{"compound": "Sc2Cr4Zn3C3", "space_group": "C2/c", "method": "r2SCAN meta-GGA", "number of 2p electrons per carbon atom in filled states": 3.3, "occupied C 2p band center relative to the Fermi level [eV]": -4.04}
{"compound": "YV₆Sn₄Ge₂", "space_group": "P6/mmm, no. 191", "method": "r2SCAN meta-GGA", "number of 4d electrons per yttrium atom in filled states": 2.3, "occupied Y 4d band center relative to the Fermi level [eV]": -2.41, "number of 3d electrons per vanadium atom in filled states": 4.0, "occupied V 3d band center relative to the Fermi level [eV]": -1.55, "number of 5s electrons per tin atom in filled states": 1.4, "occupied Sn 5s band center relative to the Fermi level [eV]": -7.51}
{"compound": "NpCuPO", "space_group": "P4/nmm", "method": "r2SCAN meta-GGA", "number of 3p electrons per phosphorus atom in filled states": 3.9, "occupied P 3p band center relative to the Fermi level [eV]": -3.44, "number of 2p electrons per oxygen atom in filled states": 4.6, "occupied O 2p band center relative to the Fermi level [eV]": -5.20}
{"compound": "Lu3GaSe2", "space_group": "Immm", "method": "r2SCAN meta-GGA", "number of 5d electrons per lutetium atom in filled states": 2.1, "number of 4f electrons per lutetium atom in filled states": 14, "occupied Lu 4f band center relative to the Fermi level [eV]": -5.69, "number of 4s electrons per gallium atom in filled states": 1.1, "occupied Ga 4s band center relative to the Fermi level [eV]": -6.37, "number of 4p electrons per gallium atom in filled states": 2.6}
{"compound": "ScCrMnC₂", "space_group": "C2/m, no. 12", "method": "r2SCAN meta-GGA", "number of 3d electrons per scandium atom in filled states": 1.8, "occupied Sc 3d band center relative to the Fermi level [eV]": -2.86, "number of 3d electrons per chromium atom in filled states": 5.1, "occupied Cr 3d band center relative to the Fermi level [eV]": -2.61, "number of 3d electrons per manganese atom in filled states": 5.7, "occupied Mn 3d band center relative to the Fermi level [eV]": -2.77}
{"compound": "CuCrZrS₄", "space_group": "Imma, no. 74", "method": "r2SCAN meta-GGA", "number of 3d electrons per copper atom in filled states": 9.7, "normalized first moment of the occupied Cu 3d projected density of states about the VBM [eV]": -1.84, "number of 3d electrons per chromium atom in filled states": 4.7, "normalized first moment of the occupied Cr 3d projected density of states about the VBM [eV]": -2.56, "number of 4d electrons per zirconium atom in filled states": 2.6, "number of 3p electrons per sulfur atom in filled states": 4.7}
{"compound": "Ba₂RhSn₂", "space_group": "C2/m, no. 12", "method": "r2SCAN meta-GGA", "number of 5p electrons per barium atom in filled states": 6.0, "occupied Ba 5p band center relative to the Fermi level [eV]": -13.89, "number of 4d electrons per rhodium atom in filled states": 8.6, "occupied Rh 4d band center relative to the Fermi level [eV]": -1.97, "number of 5s electrons per tin atom in filled states": 1.6, "occupied Sn 5s band center relative to the Fermi level [eV]": -7.10}
{"compound": "Rb6BaCl8", "space_group": "Fm-3m", "method": "r2SCAN+rVV10", "number of 4p electrons per rubidium atom in filled states": 6.0, "normalized first moment of the occupied Rb 4p projected density of states about the VBM [eV]": -8.13, "number of 5p electrons per barium atom in filled states": 6.0, "normalized first moment of the occupied Ba 5p projected density of states about the VBM [eV]": -9.81, "number of 3p electrons per chlorine atom in filled states": 5.8, "normalized first moment of the occupied Cl 3p projected density of states about the VBM [eV]": -0.34}
{"compound": "La₂ZnIn₈", "space_group": "P4/mmm, no. 123", "method": "r2SCAN meta-GGA", "number of 5d electrons per lanthanum atom in filled states": 2.5, "occupied La 5d band center relative to the Fermi level [eV]": -2.30, "number of 4f electrons per lanthanum atom in filled states": 0.2, "occupied La 4f band center relative to the Fermi level [eV]": -1.14, "number of 3d electrons per zinc atom in filled states": 9.9, "occupied Zn 3d band center relative to the Fermi level [eV]": -7.90}
{"compound": "TaPt8Zn2", "space_group": "C2/m", "method": "r2SCAN meta-GGA", "number of 5d electrons per tantalum atom in filled states": 3.8, "occupied Ta 5d band center relative to the Fermi level [eV]": -3.80, "number of 5d electrons per platinum atom in filled states": 9.0, "occupied Pt 5d band center relative to the Fermi level [eV]": -3.49, "number of 3d electrons per zinc atom in filled states": 10, "occupied Zn 3d band center relative to the Fermi level [eV]": -7.30}
{"compound": "HfTiAsP", "space_group": "P3̄m1, no. 164", "method": "r2SCAN meta-GGA", "number of 5d electrons per hafnium atom in filled states": 3.2, "number of 3d electrons per titanium atom in filled states": 3.0, "occupied Ti 3d band center relative to the Fermi level [eV]": -2.54, "number of 4s electrons per arsenic atom in filled states": 1.5, "occupied As 4s band center relative to the Fermi level [eV]": -11.47, "number of 4p electrons per arsenic atom in filled states": 3.8}
{"compound": "C₅H₁₃NO", "space_group": "P2₁/c, no. 14", "method": "r2SCAN+rVV10", "number of 2p electrons per carbon atom in filled states": 3.0, "normalized first moment of the occupied C 2p projected density of states about the VBM [eV]": -4.03, "number of 1s electrons per hydrogen atom in filled states": 0.6, "normalized first moment of the occupied H 1s projected density of states about the VBM [eV]": -4.76, "number of 2p electrons per oxygen atom in filled states": 5.0, "normalized first moment of the occupied O 2p projected density of states about the VBM [eV]": -3.31}
{"compound": "BaNb₃O₇N", "space_group": "Cm, no. 8", "method": "r2SCAN meta-GGA", "number of 5p electrons per barium atom in filled states": 5.9, "normalized first moment of the occupied Ba 5p projected density of states about the VBM [eV]": -11.54, "number of 4d electrons per niobium atom in filled states": 2.6, "normalized first moment of the occupied Nb 4d projected density of states about the VBM [eV]": -4.22, "number of 2p electrons per oxygen atom in filled states": 4.9, "normalized first moment of the occupied O 2p projected density of states about the VBM [eV]": -3.30}
{"compound": "In₄Sn₃", "space_group": "R3̄m, no. 166", "method": "r2SCAN meta-GGA", "number of 5p electrons per tin atom in filled states": 2.5, "occupied Sn 5p band center relative to the Fermi level [eV]": -2.76}
{"compound": "La6CuZn5", "space_group": "Immm", "method": "r2SCAN meta-GGA", "number of 5d electrons per lanthanum atom in filled states": 2.6, "occupied La 5d band center relative to the Fermi level [eV]": -1.62, "number of 4f electrons per lanthanum atom in filled states": 0.2, "occupied La 4f band center relative to the Fermi level [eV]": -1.03, "number of 3d electrons per copper atom in filled states": 9.7, "occupied Cu 3d band center relative to the Fermi level [eV]": -2.94}
{"compound": "C₁₀H₁₄O", "space_group": "Cmc2₁, no. 36", "method": "r2SCAN+rVV10", "number of 2p electrons per carbon atom in filled states": 2.9, "normalized first moment of the occupied C 2p projected density of states about the VBM [eV]": -4.72, "number of 1s electrons per hydrogen atom in filled states": 0.7, "normalized first moment of the occupied H 1s projected density of states about the VBM [eV]": -5.04, "number of 2p electrons per oxygen atom in filled states": 4.6, "normalized first moment of the occupied O 2p projected density of states about the VBM [eV]": -3.56}
{"compound": "Ba₂Pd₃ZnSb₄", "space_group": "P4̄m2, no. 115", "method": "r2SCAN+rVV10", "number of 5s electrons per antimony atom in filled states": 1.7, "occupied Sb 5s band center relative to the Fermi level [eV]": -9.51, "number of 5p electrons per antimony atom in filled states": 3.9, "occupied Sb 5p band center relative to the Fermi level [eV]": -3.08}
{"compound": "LaAl₁₂O₁₉", "space_group": "P6₃mc, no. 186", "method": "r2SCAN meta-GGA", "number of 5d electrons per lanthanum atom in filled states": 1.1, "occupied La 5d band center relative to the Fermi level [eV]": -7.29, "number of 4f electrons per lanthanum atom in filled states": 0.4, "occupied La 4f band center relative to the Fermi level [eV]": -1.91, "number of 3p electrons per aluminum atom in filled states": 0.6, "occupied Al 3p band center relative to the Fermi level [eV]": -9.97}
{"compound": "VMnSi", "space_group": "P6̄2m, no. 189", "method": "r2SCAN meta-GGA", "number of 3d electrons per vanadium atom in filled states": 4.1, "occupied V 3d band center relative to the Fermi level [eV]": -1.88, "number of 3d electrons per manganese atom in filled states": 5.9, "occupied Mn 3d band center relative to the Fermi level [eV]": -2.39, "number of 3p electrons per silicon atom in filled states": 3.2, "occupied Si 3p band center relative to the Fermi level [eV]": -3.84}
{"compound": "Rh₃B₂", "space_group": "Fdd2, no. 43", "method": "r2SCAN meta-GGA", "number of 4d electrons per rhodium atom in filled states": 8.1, "occupied Rh 4d band center relative to the Fermi level [eV]": -3.06, "number of 2p electrons per boron atom in filled states": 2.3, "occupied B 2p band center relative to the Fermi level [eV]": -4.46}
{"compound": "Cs₂UNp₂S₆", "space_group": "C2/m, no. 12", "method": "r2SCAN+rVV10", "number of 5p electrons per cesium atom in filled states": 6.0, "normalized first moment of the occupied Cs 5p projected density of states about the VBM [eV]": -9.48, "number of 6d electrons per uranium atom in filled states": 2.3, "number of 5f electrons per uranium atom in filled states": 2.9, "normalized first moment of the occupied U 5f projected density of states about the VBM [eV]": -0.99, "number of 6d electrons per neptunium atom in filled states": 1.9}
{"compound": "LaYSc₂S₄", "space_group": "P2/m, no. 10", "method": "r2SCAN meta-GGA", "number of 5d electrons per lanthanum atom in filled states": 2.3, "number of 4f electrons per lanthanum atom in filled states": 0.2, "occupied La 4f band center relative to the Fermi level [eV]": -2.62, "number of 4d electrons per yttrium atom in filled states": 2.1, "number of 3d electrons per scandium atom in filled states": 1.9, "occupied Sc 3d band center relative to the Fermi level [eV]": -3.44}
{"compound": "Sr₃CaNi", "space_group": "P2₁/m, no. 11", "method": "r2SCAN meta-GGA", "number of 3d electrons per nickel atom in filled states": 9.1, "occupied Ni 3d band center relative to the Fermi level [eV]": -1.64}
{"compound": "Cs₂Tl₂PtO₆", "space_group": "C2/m, no. 12", "method": "r2SCAN meta-GGA", "number of 5p electrons per cesium atom in filled states": 5.9, "normalized first moment of the occupied Cs 5p projected density of states about the VBM [eV]": -8.13, "number of 6s electrons per thallium atom in filled states": 0.9, "normalized first moment of the occupied Tl 6s projected density of states about the VBM [eV]": -5.11, "number of 6p electrons per thallium atom in filled states": 0.7, "normalized first moment of the occupied Tl 6p projected density of states about the VBM [eV]": -3.37}
{"compound": "Hf₄VBi₂", "space_group": "I4/mcm, no. 140", "method": "r2SCAN meta-GGA", "number of 5d electrons per hafnium atom in filled states": 3.0, "occupied Hf 5d band center relative to the Fermi level [eV]": -1.63, "number of 3d electrons per vanadium atom in filled states": 3.9, "occupied V 3d band center relative to the Fermi level [eV]": -1.32, "number of 6s electrons per bismuth atom in filled states": 1.7, "occupied Bi 6s band center relative to the Fermi level [eV]": -10.98}
{"compound": "vacancy-ordered double perovskite rubidium hexaiodopalladate(IV)", "method": "r2SCAN+rVV10", "number of 4p electrons per rubidium atom in filled states": 6.0, "occupied Rb 4p band center relative to the Fermi level [eV]": -10.31, "number of 4d electrons per palladium atom in filled states": 8.9, "occupied Pd 4d band center relative to the Fermi level [eV]": -3.69, "number of 5p electrons per iodine atom in filled states": 5.3, "occupied I 5p band center relative to the Fermi level [eV]": -1.75}
{"compound": "Sc₂RuAu", "space_group": "P4/mmm, no. 123", "method": "r2SCAN meta-GGA", "number of 3d electrons per scandium atom in filled states": 1.8, "occupied Sc 3d band center relative to the Fermi level [eV]": -2.36, "number of 4d electrons per ruthenium atom in filled states": 7.6, "occupied Ru 4d band center relative to the Fermi level [eV]": -2.00, "number of 5d electrons per gold atom in filled states": 9.5, "occupied Au 5d band center relative to the Fermi level [eV]": -5.63}
{"compound": "BaPt₄Sb₆", "space_group": "C2/c, no. 15", "method": "r2SCAN+rVV10", "number of 5p electrons per barium atom in filled states": 6.0, "normalized first moment of the occupied Ba 5p projected density of states about the VBM [eV]": -13.80, "number of 5d electrons per platinum atom in filled states": 9.1, "normalized first moment of the occupied Pt 5d projected density of states about the VBM [eV]": -3.62, "number of 5s electrons per antimony atom in filled states": 1.7, "normalized first moment of the occupied Sb 5s projected density of states about the VBM [eV]": -9.68}
{"compound": "Sr₄Nb₂O₉", "space_group": "P1̄, no. 2", "method": "r2SCAN meta-GGA", "number of 4d electrons per niobium atom in filled states": 2.6, "normalized first moment of the occupied Nb 4d projected density of states about the VBM [eV]": -4.02, "number of 2p electrons per oxygen atom in filled states": 5.1, "normalized first moment of the occupied O 2p projected density of states about the VBM [eV]": -2.46}
{"compound": "LiCdPaS₄", "space_group": "Imma, no. 74", "method": "r2SCAN meta-GGA", "number of 4d electrons per cadmium atom in filled states": 10, "normalized first moment of the occupied Cd 4d projected density of states about the VBM [eV]": -7.55, "number of 6d electrons per protactinium atom in filled states": 2.7, "number of 5f electrons per protactinium atom in filled states": 1.7, "normalized first moment of the occupied Pa 5f projected density of states about the VBM [eV]": -1.33, "number of 3p electrons per sulfur atom in filled states": 4.7}
{"compound": "C₁₆H₁₃BrO₂", "space_group": "P2₁, no. 4", "method": "r2SCAN+rVV10", "number of 4p electrons per bromine atom in filled states": 5.0, "normalized first moment of the occupied Br 4p projected density of states about the VBM [eV]": -2.99}
{"compound": "C₁₄H₁₅BrN₂O", "space_group": "P1̄, no. 2", "method": "r2SCAN+rVV10", "number of 2p electrons per nitrogen atom in filled states": 3.3, "normalized first moment of the occupied N 2p projected density of states about the VBM [eV]": -5.48, "number of 4p electrons per bromine atom in filled states": 5.0, "normalized first moment of the occupied Br 4p projected density of states about the VBM [eV]": -3.16}